First-principles data

compound  case  functional  remark  result
Si–N bond cleavage in Si(NH2)3-N(CH3)SiH3 (a cluster model of SiCN) by OH⁻ in aqueous solution  associative alternative to the lowest reaction path identified, at 1 M etchant with 3 more explicit waters  r2SCAN-D4/SMD//B3LYP-D4  this method missed its lab check; ωB97M-V's Si-N barriers are far below those from measured etch rates  Gibbs energy of activation at 25 °C taken as the largest increase from the reactants or any preceding minimum 61.3 kJ mol⁻¹
the aqueous cleavage of the Ge-Si bond of Ge(SiH3)(OH)2-SiH3 (a cluster model of SiGe) by water  3 further explicit waters, in pure water, an alternative to the lowest path found, direct path with no adduct  r2SCAN-D4/SMD//B3LYP-D4  this method missed its lab check; ωB97M-V's barriers for Ge and SiGe are far above those from measured etch rates  Gibbs energy of activation at 25 °C taken as the largest increase from the reactants or any preceding minimum 152.4 kJ mol⁻¹
aqueous cleavage of the Si-O bond of Si(CH=CH2)(OH)2-OSiH3 (a cluster model of a low-k film or a silane's monolayer) by water (helped by H3PO4)  plus 3 explicit H2O, etchant conc. 1 M, proceeding directly with no adduct on a path other than the lowest found  r2SCAN-D4/SMD//B3LYP-D4  this method missed its lab check  Gibbs energy of activation at 25 °C taken as the largest increase from the reactants or any preceding minimum 81.9 kJ mol⁻¹
Si-N hydrolysis of Si(OSiH3)(NH2)2-NHSiH3 (SiON cluster model) by H2O(l)  pure water, 3 explicit water molecules added, via the associative pathway  r2SCAN-D4/SMD//B3LYP-D4  this method missed its lab check; ωB97M-V's Si-N barriers are far below those from measured etch rates  Gibbs energy of activation at 25 °C taken as the largest increase from the reactants or any preceding minimum 69.4 kJ mol⁻¹; decadic logarithm of the Eyring–Polanyi rate per bond in s⁻¹ at 25 °C in neat water 0.6
W-O bond breaking by HCl(aq) in WO3 modeled as a WO2(OH)-OWO2OH cluster  3 additional explicit water molecules, 1 M preassociated etchant, incoming ligand binds to the metal first  r2SCAN-D4/SMD//B3LYP-D4  this method missed its lab check; rough, as its top isn't a saddle; the metal has fewer neighbors than in many solids, so may react far more easily than its film; the metal may hold too few waters; ωB97M-V's barriers on metals are below measured ones; forms with a further bridge, which can be much lower, were left out  Gibbs energy of activation at 25 °C taken as the largest increase from the reactants or any preceding minimum 39.8 kJ mol⁻¹; log10 of the per-bond transition state theory rate in s⁻¹ at 25 °C with 1 M preformed etchant complex 5.8
the aqueous oxidation of the Si-H bond of Si(SiH3)(SnH3)(OH)-H (a cluster model of SiGeSn) by H2O2  3 further explicit waters, etchant at 1 mol/L, one-step oxidation  r2SCAN-D4/SMD//B3LYP-D4  this method missed its lab check; B3LYP-D4 and ωB97M-V disagree, so the saddle may be misplaced; a lower path may exist  Gibbs energy of activation at 25 °C taken as the largest increase from the reactants or any preceding minimum 81.9 kJ mol⁻¹; decadic logarithm of the Eyring–Polanyi rate per bond in s⁻¹ at 25 °C with etchant at 1 mol dm⁻³ -1.6
ethylenediamine-promoted aqueous Si-C bond breaking by H2O in the Si(OH)3-CH3 cluster model of low-k carbon-doped oxide  explicit solvation by 3 further H2O, 1 mol dm⁻³ etchant, by an associative mechanism  ωB97M-V/C-PCM//B3LYP-D4  this method missed its lab check  Gibbs energy of activation at 25 °C taken as the largest increase from the reactants or any preceding minimum 150.0 kJ mol⁻¹; decadic logarithm of the Eyring–Polanyi rate per bond in s⁻¹ at 25 °C with etchant at 1 mol dm⁻³ -13.5
aqueous oxidation of the Si-Si bond of SiF-Si under the dimer of a nine-atom cage cut from Si(100) and capped with H (a cluster model of silicon) by HO2⁻  microsolvated by 3 additional H2O, c(etchant) = 1 mol/L, oxidation in multiple steps  PBE0-D3(BJ)/SMD//B3LYP-D4  this method missed its lab check  Gibbs energy of activation at 25 °C taken as the largest increase from the reactants or any preceding minimum 32.8 kJ mol⁻¹; decadic logarithm of the Eyring–Polanyi rate per bond in s⁻¹ at 25 °C with etchant at 1 mol dm⁻³ 7.1
oxidation of the Si–H bond in the SiGe cluster model Si(GeH3)(OH)2–H by HO2⁻ in water  microsolvated by 3 additional H2O, c(etchant) = 1 mol/L, oxidation in multiple steps  PBE0-D3(BJ)/SMD//B3LYP-D4  this method missed its lab check  Gibbs energy of activation at 25 °C taken as the largest increase from the reactants or any preceding minimum 51.9 kJ mol⁻¹; decadic logarithm of the Eyring–Polanyi rate per bond in s⁻¹ at 25 °C with etchant at 1 mol dm⁻³ 3.7
aqueous cleavage of the Si-Si bond of Si(OSiH3)(SiH3)(OH)-SiH3 (a cluster model of silicon with oxygen) by OH⁻  explicit solvation by 3 further H2O, 1 mol dm⁻³ etchant, by an associative mechanism  ωB97M-V/SMD//B3LYP-D4  this method missed its lab check  Gibbs energy of activation at 25 °C taken as the largest increase from the reactants or any preceding minimum 50.5 kJ mol⁻¹; decadic logarithm of the Eyring–Polanyi rate per bond in s⁻¹ at 25 °C with etchant at 1 mol dm⁻³ 4.0; decimal logarithm of the second-order Eyring rate coefficient per bond in dm³ mol⁻¹ s⁻¹ at 25 °C and infinite dilution 7.2
the aqueous oxidation of the Si-Si bond of SiH2(SiH3)-SiH3 (a cluster model of silicon) by HOCl  3 further explicit waters, etchant at 1 mol/L, one-step oxidation  ωB97M-V/C-PCM//B3LYP-D4  this method missed its lab check  Gibbs energy of activation at 25 °C taken as the largest increase from the reactants or any preceding minimum 124.2 kJ mol⁻¹; decadic logarithm of the Eyring–Polanyi rate per bond in s⁻¹ at 25 °C with etchant at 1 mol dm⁻³ -9.0
aqueous-phase attack of the OH⁻ ion that cleaves the Si–N bond of Si(NH2)2(OH)-NHSiH3 (a cluster representing silicon nitride)  no further explicit waters, etchant at 1 mol/L, associative path  ωB97M-V/SMD//B3LYP-D4  this method missed its lab check; with so few waters the separated reactants lie too high, so the etchant seems too reactive; ωB97M-V's Si-N barriers are far below those from measured etch rates  Gibbs energy of activation at 25 °C taken as the largest increase from the reactants or any preceding minimum 70.1 kJ mol⁻¹; decadic logarithm of the Eyring–Polanyi rate per bond in s⁻¹ at 25 °C with etchant at 1 mol dm⁻³ 0.5; decimal logarithm of the second-order Eyring rate coefficient per bond in dm³ mol⁻¹ s⁻¹ at 25 °C and infinite dilution 5.7
Ge–Ge scission by H3PO4 in aqueous media (germanium modeled as the GeH2(GeH3)–GeH3 cluster)  plus 3 explicit H2O, etchant conc. 1 M, proceeding directly with no adduct on a path other than the lowest found  PBE0-D3(BJ)/SMD//B3LYP-D4  this method missed its lab check; ωB97M-V's barriers for Ge and SiGe are far above those from measured etch rates  Gibbs energy of activation at 25 °C taken as the largest increase from the reactants or any preceding minimum 168.6 kJ mol⁻¹
aqueous cleavage of the Si-N bond of SiH-NH at a corner of the cage Si4(NH)6, whose other corners bear H (a cluster model of silicon nitride) by water  3 further explicit waters, in pure water, a second alternative to the lowest path found, associative path  r2SCAN-D4/SMD//B3LYP-D4  this method missed its lab check; ωB97M-V's Si-N barriers are far below those from measured etch rates  Gibbs energy of activation at 25 °C taken as the largest increase from the reactants or any preceding minimum 73.0 kJ mol⁻¹
Si–N bond-breaking reaction between HF2⁻ and SiF2-NH in the Si3N4 model ring SiF2NH(SiH2NH)2 under aqueous conditions  associative alternative to the lowest reaction path identified, at 1 M etchant with 3 more explicit waters  PBE0-D3(BJ)/SMD//B3LYP-D4  this method missed its lab check; ωB97M-V's Si-N barriers are far below those from measured etch rates  Gibbs energy of activation at 25 °C taken as the largest increase from the reactants or any preceding minimum 71.5 kJ mol⁻¹
aqueous oxidation of the Si-Si bond of Si(SiH3)(CH3)(OH)-SiH3 (a cluster model of silicon with carbon) by H2O2  microsolvated by 3 additional H2O, c(etchant) = 1 mol/L, oxidation in multiple steps  ωB97M-V/SMD//B3LYP-D4  this method missed its lab check  Gibbs energy of activation at 25 °C taken as the largest increase from the reactants or any preceding minimum 119.2 kJ mol⁻¹; decadic logarithm of the Eyring–Polanyi rate per bond in s⁻¹ at 25 °C with etchant at 1 mol dm⁻³ -8.1; decimal logarithm of the second-order Eyring rate coefficient per bond in dm³ mol⁻¹ s⁻¹ at 25 °C and infinite dilution -8.1